First-principles data

tetragonal LuIr4B4 (space group P4_2/n) | a learned potential, at 300 K with vibrations, on a structure that the potential relaxed and DFT didn't | V(300 K) from an ML potential including phonons: 11.75 Å3/atom